First-principles data

TaMoC₂ in R3̄m, no. 166, under an applied pressure of 9 GPa; GGA-PBE; mean density of states in a window of roughly ±0.2 eV centred on E_F: 0.432 states/eV per atom; mean Fermi velocity ⟨v_F⟩: 5.822 10⁵ m/s